Compound  Space group  Method  Result
C22H28MgN2O10  #2  r²SCAN+rVV10  theoretical lowest direct bandgap 2.97 eV
Rb2VO(P2O7)  #19  HSE06  theoretical lowest direct bandgap 4.40 eV
C10H18O2  #4  HSE06  theoretical lowest direct bandgap 5.47 eV; bandgap calculated with spin–orbit coupling (SOC) 5.43 eV
CaZnAsF  #129  r2SCAN  theoretical lowest direct bandgap 1.49 eV
NaCuRhF6  #102  HSE06  theoretical lowest direct bandgap 3.21 eV
Ti6O11(OH)2 (hexatitanic acid)  #12  HSE06  theoretical lowest direct bandgap 4.63 eV; bandgap calculated with spin–orbit coupling (SOC) 4.61 eV
K2CaThSe4  #10  HSE06  theoretical lowest direct bandgap 2.77 eV; bandgap calculated with spin–orbit coupling (SOC) 2.66 eV; theoretical lowest direct bandgap including spin-orbit interaction 2.66 eV
KBO2 (potassium metaborate)  #167  HSE06  theoretical lowest direct bandgap 5.98 eV; bandgap calculated with spin–orbit coupling (SOC) 5.98 eV
K3YU2Te6  C2/m  HSE06  theoretical lowest direct bandgap 1.28 eV
V2Se3  #12  HSE06  theoretical lowest direct bandgap 0.35 eV
SrAl2C2  #164  HSE06  theoretical lowest direct bandgap 2.14 eV; bandgap calculated with spin–orbit coupling (SOC) 1.11 eV
PtC4N2H16Cl6  #71  r²SCAN+rVV10  theoretical lowest direct bandgap 2.44 eV; bandgap calculated with spin–orbit coupling (SOC) 2.30 eV
K3Y2ScO6  #12  HSE06  theoretical lowest direct bandgap 5.64 eV; bandgap calculated with spin–orbit coupling (SOC) 5.48 eV
EuGe(PO4)2  #12  HSE06  theoretical lowest direct bandgap 2.77 eV
LiScHfO4  #74  HSE06  theoretical lowest direct bandgap 5.48 eV; bandgap calculated with spin–orbit coupling (SOC) 5.44 eV; theoretical lowest direct bandgap including spin-orbit interaction 5.44 eV
LiScW2O8 (lithium scandium tungstate)  #15  HSE06  theoretical lowest direct bandgap 4.97 eV; bandgap calculated with spin–orbit coupling (SOC) 4.89 eV; theoretical lowest direct bandgap including spin-orbit interaction 4.95 eV
Rb3Pu(PO4)2  #12  r²SCAN+U  theoretical lowest direct bandgap 2.16 eV; bandgap calculated with spin–orbit coupling (SOC) 1.99 eV
Sr2Zr3O8  #12  HSE06  theoretical lowest direct bandgap 5.69 eV; bandgap calculated with spin–orbit coupling (SOC) 5.51 eV
MnFeF4  #30  HSE06  theoretical lowest direct bandgap 3.52 eV
ScTaRh2Bi2  #31  HSE06  theoretical lowest direct bandgap 1.16 eV; bandgap calculated with spin–orbit coupling (SOC) 0.97 eV; theoretical lowest direct bandgap including spin-orbit interaction 1.13 eV
FrNpS2  #194  HSE06  theoretical lowest direct bandgap 1.44 eV
Sc3VO7  #20  HSE06  theoretical lowest direct bandgap 3.02 eV; bandgap calculated with spin–orbit coupling (SOC) 2.90 eV
Pb2MgTeO8  Cmmm  r2SCAN  theoretical lowest direct bandgap 0.47 eV; bandgap calculated with spin–orbit coupling (SOC) 0.50 eV
TlNp2Br6  #12  r²SCAN+rVV10  theoretical lowest direct bandgap 0.41 eV